Computed values

With r²SCAN, we obtain for InNi₅Sb (P4/mmm) an imaginary part of the interband dielectric function at 0.5 eV of 51, an imaginary part of the interband dielectric function at 0.75 eV of 114, an imaginary part of the interband dielectric function at 1 eV of 76, an imaginary part of the interband dielectric function at 1.25 eV of 49, an imaginary part of the interband dielectric function at 1.5 eV of 29 and an imaginary part of the interband dielectric function at 2 eV of 16. Calculations on ZnCuCo₂Sc₄ (R-3m) with r²SCAN yield an imaginary part of the interband dielectric function at 3 eV of 9.4 and an imaginary part of the interband dielectric function at 5 eV of 7.0. With r²SCAN, we obtain for Mg5Pt10Si16 (F-43m) an imaginary part of the interband dielectric function at 0.5 eV of 35, an imaginary part of the interband dielectric function at 0.75 eV of 10, an imaginary part of the interband dielectric function at 1 eV of 12, an imaginary part of the interband dielectric function at 1.25 eV of 13, an imaginary part of the interband dielectric function at 1.5 eV of 18 and an imaginary part of the interband dielectric function at 2 eV of 17. With r²SCAN, we obtain for AlSc₃ (P6₃/mmc) an imaginary part of the interband dielectric function at 0.5 eV of 28, an imaginary part of the interband dielectric function at 0.75 eV of 28, an imaginary part of the interband dielectric function at 1 eV of 31, an imaginary part of the interband dielectric function at 1.25 eV of 34, an imaginary part of the interband dielectric function at 1.5 eV of 23 and an imaginary part of the interband dielectric function at 2 eV of 16.